DFT results

We ran Meep, on r2SCAN+rVV10 on Sb2Se (space group #164) and found that its ER of the wire-grid polarizer (WGP) at 248 nm is 20.0 dB and its wire-grid polarizer transmittance at 248 nm is 50 %.

We ran Meep, on r2SCAN with the gap of HSE06 on NaLa2BiSeS (space group #164) and found that its ER of the wire-grid polarizer (WGP) at 248 nm is 54.3 dB and its wire-grid polarizer transmittance at 248 nm is 41 %.

We ran Meep, on r2SCAN on Nb15Si4N21 (space group P-6m2) and found that its ER of the wire-grid polarizer (WGP) at 248 nm is 44.6 dB and its wire-grid polarizer transmittance at 248 nm is 42 %.

When LiVN2 (space group I-42d) is calculated with Meep, on r2SCAN with the gap of HSE06, the ER of the wire-grid polarizer (WGP) at 248 nm is 29.7 dB and the wire-grid polarizer transmittance at 248 nm is 45 %.

When Li4ThTe4 (space group #164) is calculated with Meep, on r2SCAN+D4 with the gap of HSE06, the ER of the wire-grid polarizer (WGP) at 248 nm is 24.2 dB and the wire-grid polarizer transmittance at 248 nm is 45 %.

We ran Meep, on r2SCAN on La2NiSe2S2 (space group I4/mmm) (gap: own, wavelength: 248, period: 100, width: 30, height: 150) and found that its ER of the wire-grid polarizer (WGP) at 248 nm is 42.2 dB and its wire-grid polarizer transmittance at 248 nm is 40 %.

When RbInTe2 (space group #140) (gap: HSE06, wavelength: 248, period: 100, width: 30, height: 150) is calculated with Meep, on r2SCAN with the gap of HSE06, the ER of the wire-grid polarizer (WGP) at 248 nm is 37.3 dB and the wire-grid polarizer transmittance at 248 nm is 42 %.

We ran Meep, on r2SCAN with the gap of HSE06 on NaSiB3 (space group #166) and found that its ER of the wire-grid polarizer (WGP) at 248 nm is 41.5 dB and its wire-grid polarizer transmittance at 248 nm is 20 %.

When Bi12PtIr15Sb5S15 (space group #146) is calculated with Meep, on r2SCAN+rVV10 with the gap of HSE06, the ER of the wire-grid polarizer (WGP) at 248 nm is 38.3 dB and the wire-grid polarizer transmittance at 248 nm is 43 %.

When Hf4AsN4Br2 (space group #194) is calculated with Meep, on r2SCAN+D4, the ER of the wire-grid polarizer (WGP) at 248 nm is 44.9 dB.

When Ca3La3Bi2Te4 (space group P-3m1) is calculated with Meep, on r2SCAN, the ER of the wire-grid polarizer (WGP) at 248 nm is 38.3 dB and the wire-grid polarizer transmittance at 248 nm is 43 %.

We ran Meep, on r2SCAN+rVV10 with the gap of HSE06 on wurtzite MgTe (space group #186) and found that its ER of the wire-grid polarizer (WGP) at 248 nm is 47.4 dB and its wire-grid polarizer transmittance at 248 nm is 29 %.

When Na2InAlTe4 (space group #82) is calculated with Meep, on r2SCAN+rVV10 with the gap of HSE06, the ER of the wire-grid polarizer (WGP) at 248 nm is 54.8 dB and the wire-grid polarizer transmittance at 248 nm is 40 %.

We ran Meep, on r2SCAN on Zr8N7 (space group #12) and found that its ER of the wire-grid polarizer (WGP) at 248 nm is 21.4 dB and its wire-grid polarizer transmittance at 248 nm is 50 %.

When HfZrAu6 (space group #25) (gap: HSE06, wavelength: 248, period: 100, width: 30, height: 150) is calculated with Meep, on r2SCAN, the ER of the wire-grid polarizer (WGP) at 248 nm is 35.1 dB and the wire-grid polarizer transmittance at 248 nm is 45 %.

We ran Meep, on r2SCAN on ReRuOsB6 (space group #38) and found that its ER of the wire-grid polarizer (WGP) at 248 nm is 40.0 dB and its wire-grid polarizer transmittance at 248 nm is 41 %.

We ran Meep, on r2SCAN on Mn2Al8C5 (space group #166) and found that its ER of the wire-grid polarizer (WGP) at 248 nm is 51.2 dB and its wire-grid polarizer transmittance at 248 nm is 40 %.

We ran Meep, on r2SCAN+U with the gap of HSE06 on CuCoO2 (space group #131) and found that its ER of the wire-grid polarizer (WGP) at 248 nm is 17.2 dB and its wire-grid polarizer transmittance at 248 nm is 55 %.

When Bi2In3O8 (space group C2/m) is calculated with Meep, on r2SCAN, the ER of the wire-grid polarizer (WGP) at 248 nm is 17.4 dB and the wire-grid polarizer transmittance at 248 nm is 56 %.

We ran Meep, on r2SCAN with the gap of HSE06 on Li5Ag2CuMg4Ge4Te16 (space group #1) and found that its ER of the wire-grid polarizer (WGP) at 248 nm is 48.7 dB and its wire-grid polarizer transmittance at 248 nm is 42 %.

We ran Meep, on r2SCAN with the gap of HSE06 on Bi6O6TeBr4 (space group I4/mmm) and found that its ER of the wire-grid polarizer (WGP) at 248 nm is 57.0 dB and its wire-grid polarizer transmittance at 248 nm is 40 %.

We ran Meep, on r2SCAN with the gap of HSE06 on PbBi4Nb2O11Te (space group #26) and found that its ER of the wire-grid polarizer (WGP) at 248 nm is 46.9 dB and its wire-grid polarizer transmittance at 248 nm is 39 %.

When CdTiN2 (space group #33) is calculated with Meep, on r2SCAN with the gap of HSE06, the ER of the wire-grid polarizer (WGP) at 248 nm is 46.4 dB and the wire-grid polarizer transmittance at 248 nm is 39 %.

We ran Meep, on r2SCAN+rVV10 with the gap of HSE06 on Ti2VO6 (space group P42/mnm) and found that its ER of the wire-grid polarizer (WGP) at 248 nm is 30.8 dB and its wire-grid polarizer transmittance at 248 nm is 32 %.

We ran Meep, on r2SCAN+rVV10 with the gap of HSE06 on Bi3SbS6 (space group R3) and found that its ER of the wire-grid polarizer (WGP) at 248 nm is 29.9 dB and its wire-grid polarizer transmittance at 248 nm is 48 %.

When BaHfS3 (space group #194) (gap: own, wavelength: 248, period: 100, width: 30, height: 150) is calculated with Meep, on r2SCAN, the ER of the wire-grid polarizer (WGP) at 248 nm is 32.0 dB and the wire-grid polarizer transmittance at 248 nm is 45 %.

We ran Meep, on r2SCAN+D4 on Li2YAg2Te4 (space group #164) and found that its ER of the wire-grid polarizer (WGP) at 248 nm is 42.3 dB and its wire-grid polarizer transmittance at 248 nm is 40 %.

When SrPbTiSnS6 (space group P21/m) is calculated with Meep, on r2SCAN with the gap of HSE06, the ER of the wire-grid polarizer (WGP) at 248 nm is 45.1 dB and the wire-grid polarizer transmittance at 248 nm is 37 %.

When Bi5Sb3S12 (space group #146) is calculated with Meep, on r2SCAN+rVV10 with the gap of HSE06, the ER of the wire-grid polarizer (WGP) at 248 nm is 30.8 dB and the wire-grid polarizer transmittance at 248 nm is 45 %.

When Li4Cu2Te3 (space group #164) is calculated with Meep, on r2SCAN+D4 with the gap of HSE06, the ER of the wire-grid polarizer (WGP) at 248 nm is 39.4 dB and the wire-grid polarizer transmittance at 248 nm is 40 %.

When Sn6SiO8 (space group #186) is calculated with Meep, on r2SCAN with the gap of HSE06, the ER of the wire-grid polarizer (WGP) at 248 nm is 29.9 dB and the wire-grid polarizer transmittance at 248 nm is 46 %.

We ran Meep, on r2SCAN with the gap of G0W0 from r2SCAN on Cs4MgZn5Te8 (space group #23) (gap: G0W0, wavelength: 248, period: 100, width: 30, height: 150) and found that its ER of the wire-grid polarizer (WGP) at 248 nm is 39.6 dB and its wire-grid polarizer transmittance at 248 nm is 36 %.